Simulation summary

We ran PBEsol on r2SCAN+rVV10 geometries on a free-standing (001) film of 6 cation layers cut from monoclinic (P21/c) ZrO2 (with 1 HCl taken up on each face per 27 Å² cell) (remark: not checked against measurements) and found that its surface energy (mean of both faces, relative to the crystal and free HCl at 0 K) is 0.43 J/m², its energy relative to the bulk monoclinic (P21/c) phase and free HCl at 0 K is 119.2 meV per cation and its energy change from the bare film (per HCl taken up, negative if favorable) is -1.877 eV.
We ran HSE06 on r2SCAN+rVV10 geometries on an unsupported (010) nanosheet comprising 6 cationic layers of orthorhombic Pca21-HfO2 (polar axis c, 2×1 cell, bare) (remark: not checked against measurements) and found that its surface energy (mean of both faces) is 1.71 J/m², its energy relative to the bulk monoclinic (P21/c) phase is 540.7 meV per cation, its energy of the crystal that it was cut from relative to the bulk monoclinic (P21/c) phase is 72.4 meV per cation and its magnitude of the difference between its faces' vacuum levels is 0.03 eV.
When a free-standing (100) film of 6 cation layers cut from non-polar orthorhombic (Pbcn) Hf0.5Zr0.5O2 (indexed on a 4.9 × 5.7 × 5.2 Å cell, Hf and Zr in alternate planes, at +1.5% biaxial strain, bare) is calculated with LDA on r2SCAN+rVV10 geometries (remark: not checked against measurements), the surface energy (mean of both faces, relative to the equally strained crystal) is 1.92 J/m², the energy relative to the bulk monoclinic (P21/c) phase without strain is 822.2 meV per cation, the energy of the equally strained crystal that it was cut from relative to the bulk monoclinic (P21/c) phase without strain is 212.4 meV per cation and the magnitude of the difference between its faces' vacuum levels is 0.00 eV.